Calculated properties

## triclinic Cs8Mg4SbAs3I4 [P1, no. 1]
AM05 results
electron effective mass: 0.23 electron masses

## w-aluminum nitride
DFT-PBEsol results
electron effective mass: 0.29 electron masses

## trigonal ordered Ge0.25Sn0.25Si0.5O2 [P3, no. 143]
PBE+D3 results
electron effective mass: 0.57 electron masses

## rhombohedral Ti4PdPt3SnSi3 [R3m, no. 160]
rSCAN results
electron effective mass: 0.78 electron masses

## CdZnMo2O8 [P2]
DFT (LDA) results
electron effective mass: 1.51 electron masses

## tetragonal Sr2ZrSnO6 [I4/m, no. 87]
DFT-PBE results
electron effective mass: 0.50 electron masses

## rhombohedral Hf3SSe5 [R3, no. 146], two-dimensional (2D) nanosheet, 2 layers
DFT (LDA) results
electron effective mass: 0.35 electron masses

## rhombohedral SnBiSbTe4 [R3m, no. 160]
PW91 results
remark: doubtful: the gap is so narrow that the bands may be inverted
electron effective mass: 0.11 electron masses

## rhombohedral ordered Mg0.5Zn0.5GeO3 [R3, no. 146]
DFT-PBE results
electron effective mass: 0.27 electron masses

## monoclinic YAlSc2In2N6 [C2, no. 5]
DFT-PBEsol results
electron effective mass: 0.48 electron masses

## rhombohedral BiSbTe3 [R3m, no. 160], two-dimensional (2D) nanosheet, 3 layers
r2SCAN+D4 results
electron effective mass: 0.14 electron masses

## rhombohedral ordered Mg0.8Zn0.1Cd0.1O [R-3m, no. 166]
DFT-PBE results
electron effective mass: 0.61 electron masses

## Y3Ga4AlN8 [C222]
DFT-PBEsol results
electron effective mass: 0.24 electron masses

## triclinic In2ScGaAl4O12 [P1, no. 1]
mBJ results
electron effective mass: 0.46 electron masses

## TiSnSiO6 [P1]
DFT-r2SCAN results
electron effective mass: 1.21 electron masses

## trigonal ordered In0.5Al0.125Ga0.375S0.25Se0.75 [P3m1, no. 156]
PBE+D3(BJ) results
electron effective mass: 0.13 electron masses